{"formula": "4H-SiC", "case": "complex formed by a missing carbon atom and substitutional scandium on the silicon site (v_C–Sc_Si), C_h–Si_k site pair, total magnetization 0 μ_B (q = -1) and 1 μ_B (q = -2)", "xc": "r²SCAN", "remark": "the spin is unsure; a lower electronic state was found; such energies were too low in their lab check", "vertical absorption energy for exciting an electron from the defect at charge -2 to the conduction band [eV]": 0.77, "vertical optical emission energy, defect to valence band, charge -2 before capture [eV]": 1.84}
{"formula": "a-InGaO (In:Ga = 2:1)", "case": "O atom (bonded to 3 In and 1 Ga; 2.58 Å from the defect) at interstitial H (charge -1; as a hydroxyl; nearest metals In at 2.5 Å, In at 2.6 Å, In at 2.7 Å, Ga at 2.8 Å and Ga at 3.1 Å)", "xc": "LAK on r2SCAN geometries", "remark": "such values missed their lab check; a learned potential made the glass; metals trap two of the electrons, and in HSE06 such forms are almost never as stable as charge +1; includes a lasting rearrangement of the glass", "¹⁷O NMR quadrupolar coupling parameter C_Q [MHz]": -1.64}
{"formula": "single Ar atom inserted into amorphous TiSi", "case": "in one simulation cell, at the highest saddle point of the most favorable long-range diffusion path, 2.28, 2.30 and 2.79 Å from neighboring Ti atoms, excluding zero-point energy", "xc": "r²SCAN", "remark": "not checked against measurements; for H in metallic glasses such barriers are mostly above the measured ones; a learned potential made the glass", "apparent activation energy of Ar permeation per atom, gas-phase reference [eV]": 7.36}
{"formula": "zinc-blende GaAs", "sg": "F-43m", "case": "O on As's site next to Si on Ga's site, charge +1, spin 1/2, about C1 symmetry, nucleus: Ga with 3 As at 2.40 to 2.42 Å, 4.14 Å from the atom with the most spin", "xc": "HSE", "remark": "this charge is never the stable one; the isotropic part lacks core polarization", "gallium-69 contact hyperfine constant [MHz]": 38.0, "axial hyperfine coupling constant b of ⁶⁹Ga (with A∥ = a + 2b) [MHz]": 15.0}